Computed values

Compound; Symmetry; Case; Functional; Magnetization M [Bohr magnetons per atom]
VMn2Ge; #123; +2.4% equibiaxial strain in (100), other strain components zero; LDA+SOC; 0.22